{"compound": "Hg3MgS3Se", "space_group": "R3m, No. 160", "method": "HSE06", "calculated energy band gap [eV]": 0.5}
{"compound": "In2B2PSb3", "space_group": "R3m, No. 160", "method": "GAM", "volume [Å³/atom]": 25}
{"compound": "KRbP2F8", "space_group": "C2, No. 5", "method": "PBEsol", "remark": "without LO-TO splitting", "maximum zone-center phonon frequency (no LO-TO splitting) [1/cm]": 768}
{"compound": "VAg", "space_group": "Pmma", "method": "PBEsol", "density of states within about 0.2 eV of the Fermi energy [states/eV per atom]": 0.937, "average electron speed at the Fermi level [10⁵ m/s]": 2.773, "isotropic shear modulus μ (Hill approximation) [GPa]": 43.85, "E_Hill [GPa]": 120.7, "direction-averaged Drude plasma frequency [eV]": 4.025, "orientationally averaged ρλ figure of merit [10⁻¹⁶ Ω m²]": 10.86}